Relaxed structures from a DFT study of these cases:
- the Σ13 (431)[-111] symmetric tilt grain boundary in bcc Mo; pulled along its normal at 0 K with the lateral lattice held, 40-site bicrystal 2.7 Å across at its narrowest with boundaries 13 Å apart
- a perfect crystal of bcc Mo; pulled normal to (431) at 0 K with the lateral lattice held and no shear, in its smallest cell

They can include metastable forms, forms that only their symmetry keeps from distorting, and reference structures, such as a clean host or a free molecule. Many lattices were held, and may come from another functional. Learned potentials proposed many of the starting structures, and made any amorphous part.

A periodic cell (1 Mo atom), relaxed in r2SCAN with the lattice held, which leaves a tensile stress of 38.0 GPa along z:
1
Lattice="0.9108 0.7145 2.8464 2.7325 0 0 -0.9108 2.5008 0.7116" pbc="T T T"
Mo 0 0 0

A periodic cell (1 Mo atom), relaxed in r2SCAN with the lattice held, which leaves a tensile stress of 40.7 GPa along z:
1
Lattice="0.9108 0.7145 2.9207 2.7325 0 0 -0.9108 2.5008 0.7302" pbc="T T T"
Mo 0 0 0

A periodic cell (1 Mo atom), relaxed in r2SCAN with the lattice held, which leaves a tensile stress of 42.8 GPa along z:
1
Lattice="0.9108 0.7145 2.9949 2.7325 0 0 -0.9108 2.5008 0.7487" pbc="T T T"
Mo 0 0 0

A periodic cell (1 Mo atom), relaxed in r2SCAN with the lattice held, which leaves a tensile stress of 44.1 GPa along z:
1
Lattice="0.9108 0.7145 3.0692 2.7325 0 0 -0.9108 2.5008 0.7673" pbc="T T T"
Mo 0 0 0

A periodic cell (1 Mo atom), relaxed in r2SCAN with the lattice held, which leaves a tensile stress of 44.8 GPa along z:
1
Lattice="0.9108 0.7145 3.1434 2.7325 0 0 -0.9108 2.5008 0.7859" pbc="T T T"
Mo 0 0 0

A periodic cell (1 Mo atom), relaxed in r2SCAN with the lattice held, which leaves a tensile stress of 44.9 GPa along z:
1
Lattice="0.9108 0.7145 3.2919 2.7325 0 0 -0.9108 2.5008 0.823" pbc="T T T"
Mo 0 0 0

A periodic cell (1 Mo atom), relaxed in r2SCAN with the lattice held, which leaves a tensile stress of 44.5 GPa along z:
1
Lattice="0.9108 0.7145 3.3662 2.7325 0 0 -0.9108 2.5008 0.8415" pbc="T T T"
Mo 0 0 0

A periodic cell (1 Mo atom), relaxed in r2SCAN with the lattice held, which leaves a tensile stress of 43.7 GPa along z:
1
Lattice="0.9108 0.7145 3.4404 2.7325 0 0 -0.9108 2.5008 0.8601" pbc="T T T"
Mo 0 0 0

A periodic cell (1 Mo atom), relaxed in r2SCAN with the lattice held, which leaves a tensile stress of 45.0 GPa along z:
1
Lattice="0.9108 0.7145 3.2548 2.7325 0 0 -0.9108 2.5008 0.8137" pbc="T T T"
Mo 0 0 0

A periodic cell (1 Mo atom), relaxed in r2SCAN with the lattice held, which leaves a tensile stress of 45.1 GPa along z:
1
Lattice="0.9108 0.7145 3.2362 2.7325 0 0 -0.9108 2.5008 0.8091" pbc="T T T"
Mo 0 0 0

A periodic cell (1 Mo atom), relaxed in PBEsol with the lattice held, which leaves a tensile stress of 0.0 GPa along z:
1
Lattice="0.9041 0.7092 2.4568 2.7123 0 0 -0.9041 2.4823 0.6142" pbc="T T T"
Mo 0 0 0

A periodic cell (1 Mo atom), relaxed in PBEsol with the lattice held, which leaves a tensile stress of 12.0 GPa along z:
1
Lattice="0.9041 0.7092 2.5305 2.7123 0 0 -0.9041 2.4823 0.6326" pbc="T T T"
Mo 0 0 0

A periodic cell (1 Mo atom), relaxed in PBEsol with the lattice held, which leaves a tensile stress of 21.4 GPa along z:
1
Lattice="0.9041 0.7092 2.6043 2.7123 0 0 -0.9041 2.4823 0.6511" pbc="T T T"
Mo 0 0 0

A periodic cell (1 Mo atom), relaxed in PBEsol with the lattice held, which leaves a tensile stress of 28.7 GPa along z:
1
Lattice="0.9041 0.7092 2.678 2.7123 0 0 -0.9041 2.4823 0.6695" pbc="T T T"
Mo 0 0 0

A periodic cell (1 Mo atom), relaxed in PBEsol with the lattice held, which leaves a tensile stress of 34.5 GPa along z:
1
Lattice="0.9041 0.7092 2.7517 2.7123 0 0 -0.9041 2.4823 0.6879" pbc="T T T"
Mo 0 0 0

A periodic cell (1 Mo atom), relaxed in PBEsol with the lattice held, which leaves a tensile stress of 38.5 GPa along z:
1
Lattice="0.9041 0.7092 2.8254 2.7123 0 0 -0.9041 2.4823 0.7063" pbc="T T T"
Mo 0 0 0

A periodic cell (1 Mo atom), relaxed in PBEsol with the lattice held, which leaves a tensile stress of 41.4 GPa along z:
1
Lattice="0.9041 0.7092 2.8991 2.7123 0 0 -0.9041 2.4823 0.7248" pbc="T T T"
Mo 0 0 0

A periodic cell (1 Mo atom), relaxed in PBEsol with the lattice held, which leaves a tensile stress of 43.5 GPa along z:
1
Lattice="0.9041 0.7092 2.9728 2.7123 0 0 -0.9041 2.4823 0.7432" pbc="T T T"
Mo 0 0 0

A periodic cell (1 Mo atom), relaxed in PBEsol with the lattice held, which leaves a tensile stress of 44.9 GPa along z:
1
Lattice="0.9041 0.7092 3.0465 2.7123 0 0 -0.9041 2.4823 0.7616" pbc="T T T"
Mo 0 0 0

A periodic cell (1 Mo atom), relaxed in PBEsol with the lattice held, which leaves a tensile stress of 45.6 GPa along z:
1
Lattice="0.9041 0.7092 3.1202 2.7123 0 0 -0.9041 2.4823 0.78" pbc="T T T"
Mo 0 0 0

A periodic cell (1 Mo atom), relaxed in PBEsol with the lattice held, which leaves a tensile stress of 45.8 GPa along z:
1
Lattice="0.9041 0.7092 3.2676 2.7123 0 0 -0.9041 2.4823 0.8169" pbc="T T T"
Mo 0 0 0

A periodic cell (1 Mo atom), relaxed in PBEsol with the lattice held, which leaves a tensile stress of 45.4 GPa along z:
1
Lattice="0.9041 0.7092 3.3413 2.7123 0 0 -0.9041 2.4823 0.8353" pbc="T T T"
Mo 0 0 0

A periodic cell (1 Mo atom), relaxed in PBEsol with the lattice held, which leaves a tensile stress of 44.6 GPa along z:
1
Lattice="0.9041 0.7092 3.415 2.7123 0 0 -0.9041 2.4823 0.8537" pbc="T T T"
Mo 0 0 0

A periodic cell (1 Mo atom), relaxed in PBEsol with the lattice held, which leaves a tensile stress of 45.9 GPa along z:
1
Lattice="0.9041 0.7092 3.2123 2.7123 0 0 -0.9041 2.4823 0.8031" pbc="T T T"
Mo 0 0 0

A periodic cell (1 Mo atom), relaxed in RPBE with the lattice held, which leaves a tensile stress of 0.1 GPa along z:
1
Lattice="0.9172 0.7195 2.4924 2.7516 0 0 -0.9172 2.5183 0.6231" pbc="T T T"
Mo 0 0 0

A periodic cell (1 Mo atom), relaxed in RPBE with the lattice held, which leaves a tensile stress of 10.7 GPa along z:
1
Lattice="0.9172 0.7195 2.5672 2.7516 0 0 -0.9172 2.5183 0.6418" pbc="T T T"
Mo 0 0 0

A periodic cell (1 Mo atom), relaxed in RPBE with the lattice held, which leaves a tensile stress of 19.1 GPa along z:
1
Lattice="0.9172 0.7195 2.642 2.7516 0 0 -0.9172 2.5183 0.6605" pbc="T T T"
Mo 0 0 0

A periodic cell (1 Mo atom), relaxed in RPBE with the lattice held, which leaves a tensile stress of 25.6 GPa along z:
1
Lattice="0.9172 0.7195 2.7168 2.7516 0 0 -0.9172 2.5183 0.6792" pbc="T T T"
Mo 0 0 0

A periodic cell (1 Mo atom), relaxed in RPBE with the lattice held, which leaves a tensile stress of 30.7 GPa along z:
1
Lattice="0.9172 0.7195 2.7915 2.7516 0 0 -0.9172 2.5183 0.6979" pbc="T T T"
Mo 0 0 0

A periodic cell (1 Mo atom), relaxed in RPBE with the lattice held, which leaves a tensile stress of 34.1 GPa along z:
1
Lattice="0.9172 0.7195 2.8663 2.7516 0 0 -0.9172 2.5183 0.7166" pbc="T T T"
Mo 0 0 0

A periodic cell (1 Mo atom), relaxed in RPBE with the lattice held, which leaves a tensile stress of 36.6 GPa along z:
1
Lattice="0.9172 0.7195 2.9411 2.7516 0 0 -0.9172 2.5183 0.7353" pbc="T T T"
Mo 0 0 0

A periodic cell (1 Mo atom), relaxed in RPBE with the lattice held, which leaves a tensile stress of 38.3 GPa along z:
1
Lattice="0.9172 0.7195 3.0158 2.7516 0 0 -0.9172 2.5183 0.754" pbc="T T T"
Mo 0 0 0

A periodic cell (1 Mo atom), relaxed in RPBE with the lattice held, which leaves a tensile stress of 39.4 GPa along z:
1
Lattice="0.9172 0.7195 3.0906 2.7516 0 0 -0.9172 2.5183 0.7727" pbc="T T T"
Mo 0 0 0

A periodic cell (1 Mo atom), relaxed in RPBE with the lattice held, which leaves a tensile stress of 40.0 GPa along z:
1
Lattice="0.9172 0.7195 3.1654 2.7516 0 0 -0.9172 2.5183 0.7913" pbc="T T T"
Mo 0 0 0

A periodic cell (1 Mo atom), relaxed in RPBE with the lattice held, which leaves a tensile stress of 40.1 GPa along z:
1
Lattice="0.9172 0.7195 3.3149 2.7516 0 0 -0.9172 2.5183 0.8287" pbc="T T T"
Mo 0 0 0

A periodic cell (1 Mo atom), relaxed in RPBE with the lattice held, which leaves a tensile stress of 39.6 GPa along z:
1
Lattice="0.9172 0.7195 3.3897 2.7516 0 0 -0.9172 2.5183 0.8474" pbc="T T T"
Mo 0 0 0

A periodic cell (1 Mo atom), relaxed in RPBE with the lattice held, which leaves a tensile stress of 38.8 GPa along z:
1
Lattice="0.9172 0.7195 3.4645 2.7516 0 0 -0.9172 2.5183 0.8661" pbc="T T T"
Mo 0 0 0

A periodic cell (1 Mo atom), relaxed in RPBE with the lattice held, which leaves a tensile stress of 40.2 GPa along z:
1
Lattice="0.9172 0.7195 3.2589 2.7516 0 0 -0.9172 2.5183 0.8147" pbc="T T T"
Mo 0 0 0
